First-principles data

monoclinic C₁₆H₂₈CuN₂O₂ (C2/c) (biaxial ε_∥ = -1.5%, (100) plane) was studied in rVV10 (remark: doubtful), where its hole mass (harmonic mean over directions) equals 5.397 m_e.

tetragonal Cd2 Mn1 Ni1 Zn4 (P4/mmm) was studied in WC, where its net magnetic moment equals 0.4 μB/atom.

V3Nb3Ge2Si (P-62m) was studied in r²SCAN, where its density equals 7.296 g/cm³, its mean distance to the nearest neighbour equals 2.550 Å, its lattice constant a equals 6.782 Å, its lattice constant c equals 3.456 Å and its mean distance from the V site to its 12 nearest neighbours equals 2.797 Å.

Within HSE06, hexagonal Co1 Ge2 Sc3 Sn3 (P6̄2m) is found to have a calculated band gap of 0.0 eV.

Within HSE06+D3, monoclinic C₆H₁₁Cl₃O₂ (P2₁/c) (at a pressure of 2 GPa) is found to have a longest distance from O to its first shell of neighbours of 0.992 Å and a change in volume of -11.36 %.

Within HSEsol, rhombohedral I1 Na1 O2 Sr2 (R3̄m) (fixed Sr₂AgO₂I cell) is found to have a calculated smallest direct gap of 2.615 eV.

SrRu2Ge2 (I4/mmm) was studied in r²SCAN, where its density of states within about 0.2 eV of the Fermi level equals 0.394 states/eV per atom.

Nb2Ru7 (C2/m) was studied in PBEsol (remark: doubtful: it relaxed to a cell whose proportions differ from the given one's by over 8%), where its volume equals 15 Å³/atom.

Within r2SCAN+SOC, CaRh3Ge2 (P6/mmm) is found to have a volume of 17 Å³/atom.

Within r2SCAN+D3(BJ), triclinic C₉H₅N (P1̄) (at a pressure of 3 GPa) is found to have a longest distance from H to its first shell of neighbours of 1.083 Å and a change in volume of -15.66 %.

La2Pd4As3Sb (P-4m2) was studied in r²SCAN, where its volume equals 21 Å³/atom.

orthorhombic As2 Bi3 Ga3 In2 (Imm2) (biaxial ε_∥ = +0.75%, (001) plane) was studied in PBEsol, where its density of states within about 0.2 eV of the Fermi level equals 0.114 states/eV per atom, its energy relative to the unstrained cell equals 0.585 meV/atom and its mean in-plane stress, positive in tension equals 0.461 GPa.

rhombohedral Al2 B1 Ga2 Sb5 (R3m) was studied in r²SCAN, where its volume equals 27 Å³/atom.

cubic H6 Mg2 Ru1 (Fm3̄m) (uniaxial strain ε = -2% along [111]) was studied in B1WC, where its calculated smallest direct gap equals 4.413 eV.

Within r²SCAN, BaCa2GaO4F (I4/mcm) (on the lattice of BaSr2GaO4F) is found to have a calculated band gap of 4.1 eV.

rhombohedral La2 Sc1 Te1 (R3̄m) was studied in r²SCAN, where its density of states within about 0.2 eV of the Fermi level equals 0.917 states/eV per atom, its mean Fermi velocity equals 2.457 10⁵ m/s, its shear modulus (Hill average) equals 19.96 GPa, its Young's modulus (Hill average) equals 51.10 GPa, its elastic constant C11 equals 67.47 GPa and its elastic constant C12 equals 18.27 GPa.

trigonal ordered SnZnTe₀.₅S₀.₅Se (P3m1) was studied in r2SCAN+rVV10, where its formation energy equals -0.4 eV/atom.

Within PET-OMat-S (machine-learned potential), monoclinic N1 P1 Ru1 (P2₁/c) is found to have a shear modulus (Hill average) of 147.1 GPa, a Young's modulus (Hill average) of 361.9 GPa, a highest zone-centre vibration of the computed cell of 730.2 cm⁻¹, an energy relative to the Pmn21 order of 94.81 meV/atom, a Poisson's ratio (Hill average) of 0.230 and a longitudinal speed of sound in a polycrystal of 7.813 km/s.

Within PBEsol, tetragonal La2 O1 Sn1 (P4/nmm) is found to have a volume of 26 Å³/atom.

Within rev-vdW-DF2, Ge3S5Se (R3) is found to have a formation energy of -0.3 eV/atom.

orthorhombic C2 Cl4 N3 P1 (Cmcm) (biaxial ε_∥ = +1.5%, (010) plane) was studied in rVV10, where its energy relative to the unstrained cell equals 0.600 meV/atom and its mean in-plane stress, positive in tension equals 0.317 GPa.

Within MACE-MPA-0 (machine-learned potential), monoclinic Co2 Ge1 P1 Sr1 (Cm) is found to have a bulk modulus of 68 GPa.

Within PBEsol, trigonal Ca1 Mn1 Na2 O8 P2 (P3̄m1) (remark: doubtful) is found to have a hole mass (harmonic mean over directions) of 3.509 m_e.

Within sX-LDA, tetragonal As1 B1 Ba1 Ir2 (I4mm) (+3.6% [110]/[001] shear strain) is found to have a density of states within about 0.2 eV of the Fermi level of 0.252 states/eV per atom.